According to DFT (PBEsol), In₃LiP₂Se₂ (P-4m2, tetragonal) has an elastic Debye temperature of 237.4 K. At the MACE-MPA-0 (machine-learned potential) level, Sc2AlN3 (I4/mmm) shows a volume of 10.7 Å³ per atom. According to DSH, Ca₂GeSe₃ (P-3m1, trigonal) has a theoretical band gap of 2.36 eV. According to BEEF-vdW, barium zirconium iron oxide (Ba₂ZrFeO₆) (Fm-3m, cubic) has a net magnetic moment of 0.40 μB per atom. At the HSE06 hybrid DFT level, Cd₄SSe₃ (R3m, rhombohedral) (under biaxial strain of +2% in the (0001) plane, other dimensions fixed) shows a lowest optical phonon at the zone centre (negative if imaginary) of 31.57 cm⁻¹. At the r²SCAN+rVV10 level, W3MoSe2Te6 (P3m1) (+1.2% uniaxial strain along [1-100]) shows a lowest optical phonon at the zone centre (negative if imaginary) of 15.24 cm⁻¹. According to r2SCAN meta-GGA, Al₅InN₄As₂ (R3, rhombohedral) (under biaxial strain of +2.4% in the (0001) plane, other dimensions fixed) has a static dielectric constant of 13.3. At the r2SCAN meta-GGA level, lithium nickel silicide (LiNi₂Si) (Fm-3m, cubic) (remark: without LO-TO splitting) shows a highest zone-center phonon frequency of 516 cm⁻¹. At the DFT (PBEsol) level, Ta3Co2In3 (P-62m) shows a volume of 16.7 Å³ per atom. At the r2SCAN meta-GGA level, Sr6Pb2SO (Fm-3m) shows a highest zone-centre vibration of the computed cell of 301.9 cm⁻¹. At the r2SCAN meta-GGA level, La2AsTe (R-3m) shows a resistivity times mean free path, ρλ (in the basal plane) of 21.11 10⁻¹⁶ Ω m² and a resistivity times mean free path, ρλ (along c) of 29.72 10⁻¹⁶ Ω m². According to DD-r²SCANH, MgHgS2 (R3m) has a theoretical smallest direct gap of 1.964 eV.